Calculated properties

We ran HSE06-D3//r²SCAN+rVV10 on atomic H adsorbed on fluorinated monoclinic HfO2(001), with 7.6 bridging F per nm² (θ = 0.95 nm⁻²) (remark: not checked against measurements; one of several forms of this termination; the surface is metastable, as it has a lower form) and found that its adsorption energy (negative if bound) is -0.81 eV and its adsorption energy (against half a free H2 molecule) is 1.46 eV.
When thiophene adsorbed on bare β-Mo2N(001) (non-dissociative adsorption, θ = 0.69 nm⁻²) is calculated with r²SCAN+rVV10 (remark: the surface is metastable, as it has a lower form), the net Bader charge on the adsorbate is -0.96 e and the work function change on adsorption is -0.08 eV.
When SrIrP (space group P213) (r2SCAN lattice parameters and atomic positions) is calculated with PBEsol + Boltzmann transport with a constant relaxation time (remark: the same calculation in r2SCAN missed its lab check on Hall coefficients for a constant mean free path), the ordinary weak-field Hall coefficient at 295 K (negative if electron-like) is 13.2 ×10⁻¹⁰ m³/C.
We ran LAK on r²SCAN geometries on a metal with a share of the trapped electrons at an O vacancy (charge 0) in InGaZnO4 (amorphous) (remark: such values missed their lab check, which had only other elements; a learned potential made the glass; some sites may ionize in a larger cell; some sites include a lasting rearrangement of the glass) and found that its size of the quadrupole coupling C_Q of ¹¹⁵In (mean over 50 sites where that is In) is 254 MHz, its size of the quadrupole coupling C_Q of ¹¹⁵In (lowest of 50 sites where that is In) is 76 MHz, its size of the quadrupole coupling C_Q of ¹¹⁵In (highest of 50 sites where that is In) is 589 MHz, its scatter (1σ) of the size of the quadrupole coupling C_Q of ¹¹⁵In (over 50 sites where that is In) is 100 MHz, its size of the quadrupole coupling C_Q of ¹¹⁵In (mean over the 12 sites where it's bonded to 3 O) is 297 MHz and its size of the quadrupole coupling C_Q of ¹¹⁵In (mean over the 29 sites where it's bonded to 4 O) is 237 MHz.
When the second intermediate in the aqueous cleavage of the Si-Cl bond of SiCl2(OH)-Cl by acid hydrolysis with H3O⁺ (3 further explicit waters, etchant at 1 mol/L, associative path; at this point: adduct) is calculated with ωB97M-V/SMD//B3LYP-D4, the Si-Cl Wiberg bond order (bond to the leaving group) is 0.66, the intrinsic atomic orbital charge on the central Si is 1.49 e and the intrinsic atomic orbital charge on the leaving Cl is -0.48 e.
We ran r²SCAN+rVV10 on polar orthorhombic (Pca21) ZrO2 with La on 3.12% of the cation sites and Ta on 3.12% of the cation sites (stress-free, one quasi-random Zr30LaTaO64 cell) and found that its mean static permittivity (at fixed strain) is 26.0, its static permittivity along the long axis a (at fixed strain) is 22.0, its static permittivity along b (at fixed strain) is 28.0 and its static permittivity along the polar axis c (at fixed strain) is 27.8.
When gaseous InF2(OH)⁺ (doublet, cation of: difluoro(hydroxo)indium) is calculated with ωB97X-D3(BJ), the zero-point energy is 0.395 eV, the lowest harmonic wavenumber is 72 cm-1 and the highest harmonic wavenumber is 3637 cm-1.
When a free-standing (112) film of 8 cation layers cut from tetragonal (P42/nmc) ZrO2 (indexed on a 3.6 × 3.6 × 5.2 Å cell, with 1 × (3 O replaced by 2 N) on each face per 37 Å² cell) is calculated with r²SCAN+rVV10 (remark: not checked against measurements; it may have no barrier to the lower form; only metastable), the surface stress along the cell's 5.08 Å edge (positive if tensile) is -3.71 N/m, the surface stress perpendicular to the cell's 5.08 Å edge (positive if tensile) is 4.23 N/m and the magnitude of the shear surface stress along the cell's 5.08 Å edge is 0.34 N/m.
We ran ωB97M-V//ωB97X-D3(BJ) on the gas-phase dissociative electron attachment e⁻ + BuPO3H2 → CH3CHCH2CH2P(O)(OH)2 + H⁻ (parent molecule: butylphosphonic acid) (remark: not checked against measurements) and found that its thermochemical threshold energy at 0 K is 3.41 eV.
When a surface Cu atom (bonded to 9 Cu, and to N of the adsorbate; 0.2 Å above the adsorbate-free surface's top heavy atom) beside intact adsorbed HNMe2 on bare Cu(111) slab (θ = 1.14 nm⁻²) is calculated with PBEsol ΔSCF on r²SCAN+rVV10 geometries (remark: its lab check passed, but had no case like this), the core-level Cu 2p3/2 binding energy (from the Fermi level, calibrated to one measured line) is 932.49 eV and the core-level Cu 2p3/2 binding-energy shift (relative to the substrate's own line) is -0.32 eV.
When a Ga atom (bonded to 4 O; 3.78 Å from the defect) at an O vacancy holding one H (charge -1; as H on metal; the missing O was bonded to 2 In and 1 Ga; nearest metals In at 1.8 Å, In at 2.1 Å, Ga at 2.1 Å, In at 3.7 Å and Ga at 3.7 Å) in amorphous InGaO_x (In/Ga = 1/1) is calculated with r²SCAN (remark: such values missed their lab check; a learned potential made the glass; metals trap two of the electrons, and in HSE06 such forms are almost never as stable as charge +1), the quadrupole coupling C_Q of ⁷¹Ga is 21.8 MHz and the field-gradient asymmetry η is 0.42.
We ran r²SCAN on substitutional Be solute on the In site at the (0001) growth fault (I1) in InN (space group P63mc) (charge state -1) and found that its Bader charge of Be (on the site nearest the fault plane) is 1.74 e, its distance from Be to its nearest atom (on the site nearest the fault plane) is 1.87 Å, its Bader charge of Be (far from the fault) is 1.74 e and its distance from Be to its nearest atom (far from the fault) is 1.857 Å.
We ran r²SCAN on an In atom (bonded to 4 O; 3.94 Å from the defect) at an O vacancy holding one H (charge +1; as H on metal; the missing O was bonded to 4 In and 1 Zn; nearest metals Zn at 1.9 Å, In at 2.4 Å, In at 2.6 Å, In at 2.8 Å and In at 2.8 Å) in amorphous InZnO_x (In/Zn = 5/1) (remark: such values missed their lab check, which had only other elements; a learned potential made the glass) and found that its quadrupole coupling C_Q of ¹¹⁵In is 314 MHz and its field-gradient asymmetry η is 0.82.
We ran r²SCAN+rVV10 on the reaction PH3(g) → PH2* + H* (dissociative adsorption; PH2 goes to the Si atom and H to the C atom) at the two atoms of one dimer (bare Si and bare C) on 2×1-reconstructed clean Si(001) (2.36 nm² surface cell) (remark: this method missed its lab check on barriers) and found that its transition-state energy (relative to the separated reactants) is -0.28 eV and its reverse barrier is 2.19 eV.
When free-standing TiO2 in the rutile structure (P42/mnm, (110) slab, thickness = 4 cation layers) (2×1 surface unit cell, area 38 Å², HF adsorbed on both sides, 2 on each) is calculated with r²SCAN+rVV10 (remark: the same calculation in HSE06 missed its lab check; sensitive to the arrangement of H; the k-mesh can miss a band edge), the ionisation energy (from the bulk band edge, mean of both faces) is 7.19 eV.
When the gas-phase dissociation SiCl3(OtBu)⁺ → SiCl2(OtBu) + Cl⁺ is calculated with ωB97M-V//ωB97X-D3(BJ) (remark: not checked against measurements), the dissociation energy at 0 K is 7.99 eV.
We ran rev-vdW-DF2 on CH2CHCO* on Co(0001) (remark: this method missed its lab check) and found that its formation energy (against CH4(g), H2O(g) and H2(g)) is 3.09 eV.
When ZrMoGe (space group Pnma) (r²SCAN geometry, b < a < c setting) is calculated with GGA-PBEsol, the ballistic conductance per area (across the (001) plane) is 0.369 ×10¹⁵ S/m², the ballistic conductance per area (across the (100) plane) is 0.405 ×10¹⁵ S/m², the ballistic conductance per area (across the (010) plane) is 0.315 ×10¹⁵ S/m², the ballistic conductance per area (across the (110) plane) is 0.330 ×10¹⁵ S/m², the ballistic conductance per area (across the (101) plane) is 0.385 ×10¹⁵ S/m² and the ballistic conductance per area (across the (011) plane) is 0.316 ×10¹⁵ S/m².
We ran r²SCAN on the Si-terminated fluorite CoSi2(111) / 4 atomic planes of bcc Ta(110) / Si-terminated fluorite CoSi2(111) junction (stack listed bottom to top, 5:8:5 surface unit cells, maximum strain 1%, twist between close-packed rows of successive crystals 25° then 25°, leads aligned) (remark: an idealized interface) and found that its net Bader charge per area of the lower CoSi2 is -4.4 e/nm², its net Bader charge per area of the Ta is 8.7 e/nm² and its net Bader charge per area of the upper CoSi2 is -4.4 e/nm².
When the reaction C5H9O2* + H* → tBuCOOH at a full inhibitor layer of pivalic acid (bound by tBuCOOH + OH* → C5H9O2* + H2O; 0.7 per nm²) on methylated amorphous SiO2 (a model of SiOCH), with 2.8 Si-CH3 and 1.4 OH per nm² (1.45 nm² cell) is calculated with optB88-vdW//r²SCAN+rVV10 (remark: r2SCAN+rVV10 missed its lab check on layers' densities and losses; a lower path may exist; one patch of a glass that a learned potential made; the products lie above the transition state; the saddle may be that of another motion; the slab may have a lower form), the activation barrier is 0.87 eV.
When the gas-phase reaction SiCl(NH2)3 → SiCl(NH2)2 + NH2 is calculated with ωB97M(2)//PBE0-D3(BJ) (remark: not checked against measurements), the bond dissociation enthalpy at 298 K is 474.1 kJ/mol.
We ran transition-state theory on rev-vdW-DF2//r²SCAN+rVV10 (no better than guessing on published processes) on the initial uptake of dicarbonyl(cyclopentadienyl)(ethyl)ruthenium after the inhibitor (dimethylamino)trimethylsilane (100 Pa; a layer with a one-molecule gap in each cell wherever it stays, which leaves SiOCH with none) on bare Ru(0001) versus methylated amorphous SiO2 (a model of SiOCH), with 2.8 Si-CH3 and 1.4 OH per nm² (precursor at 10 Pa) (remark: this method missed its lab check on sticking probabilities; first steps on ideal surfaces, not a film's selectivity; one patch of a glass that a learned potential made; the slab may have a lower form; this approach missed its lab check on selectivity; uptake on Ru(0001) may be too high) and found that its log10 of the uptake rate on Ru(0001) over that on SiOCH (150 °C) is 14.3, its log10 of the uptake rate on Ru(0001) over that on SiOCH (250 °C) is 11.8 and its log10 of the uptake rate on Ru(0001) over that on SiOCH (350 °C) is 10.4.
When a H interstitial defect (H_i) in ordered Hf0.5Zr0.5O2 (space group Pc) (polar orthorhombic phase, Hf and Zr in alternate (001) planes, charge 0, spin 1/2, about C1 symmetry, nucleus: H with 1 O at 1.01 Å, 2 Hf at 2.41 to 2.43 Å and 1 Zr at 2.56 Å, part of the defect, 2.56 Å from the atom with the most spin) is calculated with DD-PBE0 on HSE06 geometries (remark: this charge is never the stable one), the isotropic ¹H hyperfine coupling a is 20.3 MHz, the axial ¹H hyperfine coupling b (A∥ = a + 2b) is 17.9 MHz and the net spin on the atom (in its Voronoi cell) is 0.208 electrons.
We ran RPBE ΔSCF on r²SCAN+rVV10 geometries on a C atom (bonded to H and 2 C; C-C 1.36 to 1.47 Å; one of 2 alike) of intact adsorbed MgCp2 on Ir(111) slab with a p(2×2) array of O adatoms in threefold fcc positions (¼ monolayer) (θ = 0.98 nm⁻²) (remark: its lab check passed, but had no case like this; partly dissociated, with a bond stretched by over 18%) and found that its core-level C 1s binding energy (from the Fermi level, calibrated to one measured line) is 283.46 eV.
When Ta(CH3)I4* → TaI4* + CH3* on Al-terminated Al3Ta(110) is calculated with rev-vdW-DF2 (remark: this method missed its lab check), the activation barrier from the adsorbed reactant is 0.28 eV.
When the gas-phase dissociative ionization e⁻ + HF → F + H⁺ + 2 e⁻ is calculated with ωB97M-V//ωB97X-D3(BJ) (remark: not checked against measurements), the thermochemical threshold energy at 0 K is 19.20 eV.
When the reaction O-H* + RuCp2 → O-Ru(C5H5)* + CpH (RuCp2 = bis(cyclopentadienyl)ruthenium) on Cu2O(100) with 5.6 bridging OH per nm² (a model of copper's native oxide) (1.43 nm² cell) is calculated with r²SCAN+rVV10 (remark: this method missed its lab check on barriers), the activation barrier (from the adsorbed state) is 2.15 eV and the transition-state energy (relative to the separated reactants) is 1.25 eV.
We ran ωB97M-V//ωB97X-D3(BJ) on electron-impact ion-pair formation from gas-phase CrO2(OH)2 yielding CrO2(OH)⁺ and OH⁻ (remark: not checked against measurements) and found that its thermochemical threshold energy at 0 K is 11.92 eV.
We ran r²SCAN on C occupying a Si site at the coincidence-site-lattice Σ5 (210)[001] symmetric tilt boundary in fluorite NiSi2 (Γ = 1/1.30 atoms/nm²) (remark: not checked against measurements; the cut leaves faces that lie above the crystal's plain ones) and found that its Rice-Wang change in the work of separation per solute atom (negative if embrittling) (solute left where the cleavage finds it) is 1.35 eV, its change in the work of separation per area (solute left where the cleavage finds it) is 0.17 J/m² and its free-surface segregation energy from a substitutional site in bulk NiSi2 (negative if bound) (solute left where the cleavage finds it) is -0.96 eV.
We ran r²SCAN on an O-vacancy defect with 2 added F near the interface of amorphous SiO2 on amorphous InGaZnO4, model 2 (0.5 angstroms inside the SiO2 (amorphous) from interface 2) (remark: one site in one model; includes a wider rearrangement of the stack; not checked against measurements) and found that its binding energy (positive if bound) relative to 2 free F atoms (charge 0 before and after) is 10.67 eV, its binding energy (positive if bound) relative to 2 free F atoms (Fermi level at the VBM of amorphous InGaZnO4) is 7.14 eV, its binding energy (positive if bound) relative to 2 free F atoms (Fermi level at mid-gap of amorphous InGaZnO4) is 8.65 eV and its binding energy (positive if bound) relative to 2 free F atoms (Fermi level at the CBM of amorphous InGaZnO4) is 10.16 eV.
When a Ga atom (neighbours O at 1.85, 1.90, 1.99 and 2.03 Å; nearest metal Ga at 2.73 Å; 1.8 Å from the defect) at an O vacancy (charge +1; the missing O was bonded to 3 Ga; nearest metals Ga at 1.8 Å, Ga at 2.0 Å, Ga at 2.2 Å, In at 3.3 Å and Ga at 3.4 Å) in amorphous InGaO_x (In/Ga = 1/2) is calculated with HSE06 on r²SCAN geometries (remark: not checked against measurements; a learned potential made the glass; this method's Ga and In couplings were 30 to 70% too small in two measured radicals; the isotropic part lacks core polarization; this form is never the stable one in HSE06), the isotropic ⁶⁹Ga hyperfine coupling is 874 MHz, the principal ⁶⁹Ga hyperfine value (smallest in size) is 833 MHz, the principal ⁶⁹Ga hyperfine value (middle in size) is 834 MHz and the principal ⁶⁹Ga hyperfine value (largest in size) is 955 MHz.
When the product complex of the gas-phase reaction Hf(CH3O)(MeCp)2(CH3) + C6H5OH → Hf(OC6H5)(MeCp)2(CH3) + CH3OH (singlet; second reactant: a molecular model of a phenolic hydroxyl; surface modeled: an oxidised carbon mask, or a resist) is calculated with r²SCAN-D4//ωB97X-D3(BJ) (remark: not checked against measurements), the enthalpy at 298 K relative to the separated reactants is -40.3 kJ/mol.